CaWN2 (P63/mmc) by r2SCAN meta-GGA → hole mass in the heaviest direction 0.86 mₑ, density-of-states mass of the holes 0.28 mₑ, holes' distance to the next band at their edge 1.07 eV, holes' least distance to the next band, among the states near their edge 0.69 eV, limited density-of-states mass of the electrons 1.15 mₑ
Li₂In₂GeSe₆ (Cc, monoclinic) by r2SCAN+rVV10 → hole mass in the heaviest direction 1.87 mₑ, holes' distance to the next band at their edge 0.04 eV, electrons' least distance to the next band, among the states near their edge 0.49 eV, holes' least distance to the next band, among the states near their edge 0.00 eV, distance from the electrons' edge to the other spin's 0.00 eV, distance from the holes' edge to the other spin's 0.00 eV
NaSH (Imm2) by r2SCAN+rVV10 → hole mass in the heaviest direction 7.61 mₑ, holes' distance to the next band at their edge 0.19 eV, least vertical distance from the electrons' band to the next, near its edge 1.87 eV, holes' least distance to the next band, among the states near their edge 0.10 eV, distance from the electrons' edge to the other spin's 0.00 eV, distance from the holes' edge to the other spin's 0.00 eV
PtRhSe₂I₂ (P2/m, monoclinic) by r2SCAN+rVV10 → hole mass in the heaviest direction 7.81 mₑ, holes' distance to the next band at their edge 0.49 eV, electrons' least distance to the next band, among the states near their edge 0.73 eV, holes' least distance to the next band, among the states near their edge 0.25 eV, electron mass in the lightest direction within the layers 0.44 mₑ, ratio of the heaviest to the lightest electron mass within the layers 2.3
beta-gallium selenide (P6₃/mmc, hexagonal) by r2SCAN meta-GGA → hole mass in the heaviest direction 1.39 mₑ, holes' distance to the next band at their edge 1.25 eV, electrons' least distance to the next band, among the states near their edge 0.17 eV, holes' least distance to the next band, among the states near their edge 1.07 eV, mean electron mass within the layers in r2SCAN 0.23 mₑ [observed: hole mass = 0.8 m_e (hexagonal, in the basal plane)]
pyrochlore lutetium pyrogermanate (Fd3̄m, cubic) by r2SCAN meta-GGA → hole mass in the heaviest direction 2.24 mₑ, holes' distance to the next band at their edge 0.21 eV, electrons' least distance to the next band, among the states near their edge 1.51 eV, holes' least distance to the next band, among the states near their edge 0.00 eV, distance from the electrons' edge to the other spin's 0.00 eV, distance from the holes' edge to the other spin's 0.00 eV
Li₂BaSnS₄ (lithium barium tin sulfide) (I4̄2m, tetragonal) by r2SCAN meta-GGA → hole mass in the heaviest direction 1.75 mₑ, holes' distance to the next band at their edge 0.44 eV, least vertical distance from the electrons' band to the next, near its edge 1.57 eV, holes' least distance to the next band, among the states near their edge 0.32 eV, distance from the electrons' edge to the other spin's 0.00 eV, distance from the holes' edge to the other spin's 0.00 eV
GaGeSe (R3̄m, rhombohedral) by r2SCAN+rVV10 → hole mass in the heaviest direction 1.08 mₑ, holes' distance to the next band at their edge 0.13 eV, electrons' least distance to the next band, among the states near their edge 1.02 eV, holes' least distance to the next band, among the states near their edge 0.03 eV, distance from the electrons' edge to the other spin's 0.00 eV, distance from the holes' edge to the other spin's 0.00 eV